AM05 gives rhombohedral CdPbSeTe [R3m, No. 160] (+1.6% [0001] uniaxial strain) (remark: doubtful: the gap is so narrow that the bands may be crossed or inverted) a calculated band gap of 0.0 eV.
PBE0@PBE gives trigonal CdS3SeZn3 [P3m1, No. 156] (ε_biax = +3% in the (0001) plane) a calculated smallest direct gap of 3.171 eV.